HSE06 on r2SCAN geometries run on GaN [P63mc], Na on Ga's site at the perfect basal screw dislocation, Burgers vector 1/3⟨11-20⟩, line along ⟨11-20⟩, core structure: shuffle set, in the middle of a six-membered ring, one defect per 12.7 Å of line (remark: the same calculation in r2SCAN missed its lab check in Si) finished: defect–dislocation interaction energy, attraction counted as positive, Fermi energy 0.16 eV above the valence band edge = 1.79 eV, defect–dislocation interaction energy, attraction counted as positive, Fermi energy 2.98 eV above the valence band edge = 1.57 eV
PBEsol ΔSCF on HSE06 geometries run on a-Al2O3/a-SiO2 stack, Al atom (bonded to 1 H at 1.69 Å and 4 O at 1.82 to 1.92 Å; bonded to the added H; 0.3 Å into the amorphous Al2O3 from the interface) at an O vacancy with added 2 H (charge +2; 1.8 Å into the amorphous Al2O3 from the interface) in a stack (remark: atoms' shifts narrowly missed their lab check; one small model of the interface; includes a wider rearrangement of the stack; the frozen core made Al's shifts 12% off in test molecules) finished: ΔE_B(Al 2p) relative to the same atom in the defect-free system = 1.49 eV, initial-state contribution to the Al 2p core-level shift relative to the same atom without the defect = 1.71 eV, final-state contribution to the Al 2p core-level shift relative to the same atom without the defect = -0.22 eV
G0W0@ωB97X-D3(BJ)//ωB97X-D3(BJ) run on gaseous CF3NO, name: trifluoronitrosomethane (remark: not checked against measurements) finished: binding energy of occupied level 6, counted from the highest, with levels of like energy grouped = 20.5 eV, binding energy of occupied level 7, counted from the highest, with levels of like energy grouped = 21.5 eV, binding energy of occupied level 8, counted from the highest, with levels of like energy grouped = 23.4 eV, binding energy of occupied level 9, counted from the highest, with levels of like energy grouped = 26.4 eV, binding energy of occupied level 10, counted from the highest, with levels of like energy grouped = 37.0 eV, binding energy of occupied level 11, counted from the highest, with levels of like energy grouped = 39.2 eV
LAK on r2SCAN geometries run on amorphous InGaZnO4, hydroxyl's O at interstitial H (charge +1) (remark: such values missed their lab check; a learned potential made the glass; some sites aren't minima in HSE06; some sites include a lasting rearrangement of the glass) finished: ¹⁷O NMR quadrupolar coupling magnitude abs(C_Q), averaged over the 12 sites with 1 O–In and 2 O–Zn bonds each = 5.52 MHz
DFT (r2SCAN) run on amorphous In-Ga-O with In:Ga = 1:2, 12 non-hydroxyl O atoms (those within 4 Å of the defect) at interstitial H (charge -1; as a hydroxyl; nearest metals Ga at 2.5 Å, Ga at 2.6 Å, In at 2.9 Å, In at 3.1 Å and Ga at 3.3 Å) (remark: not checked against measurements; a learned potential made the glass; it may ionize in a larger cell; metals trap two of the electrons, and in HSE06 such forms are almost never as stable as charge +1; without the cell's charged background, about 0.2 eV higher per unit of positive charge) finished: site-averaged initial-state O 1s CLBE shift relative to the same sites without the defect = 0.10 eV
r2SCAN+rVV10//rev-vdW-DF2 run on Al(CH3)2 on Al-terminated γ-TiAl(110) with 7.3 I nm⁻² preadsorbed, in-plane cell area 1.37 nm² (remark: the same calculation in rev-vdW-DF2 missed its lab check on clean surfaces; the surface itself rearranges; the layer rearranges into a lower form than its reference; an adsorbed state may be short-lived; the layer has a lower arrangement that the search missed; the search may have missed a lower arrangement of the layer; may include a further rebuilding of the surface; the slab's lower magnetic state isn't used) finished: formation energy w.r.t. Al(s) + CH4(g) + H2(g) = 0.90 eV
DFT (r2SCAN) run on Hf0.5Zr0.5O2:(Y,Cl) in the polar Pca2₁ phase, 6.25% cation-site Y and 3.12% anion-site Cl, fully relaxed (zero stress), one Hf15Zr15Y2O62Cl2 SQS realization, single ferroelectric domain, Voigt axes 1 ∥ long lattice vector and 3 ∥ P counted from fluorite (remark: not checked against measurements) finished: piezoelectric modulus e33 = -1.52 C/m², piezoelectric modulus e31 = -1.95 C/m², piezoelectric modulus e32 = -1.78 C/m², piezoelectric modulus e15 = -0.30 C/m², piezoelectric modulus e24 = 0.56 C/m²
detailed balance with unit sticking on r2SCAN+rVV10//rev-vdW-DF2 run on Ir(CH2CHCH2)3 adsorbed on Ir(100) (remark: the same calculation in rev-vdW-DF2 missed its lab check on binding energies) finished: log10 k_des(200 °C) in s⁻¹ = -5.6, log10 k_des(300 °C) in s⁻¹ = -1.5, log10 k_des(400 °C) in s⁻¹ = 1.4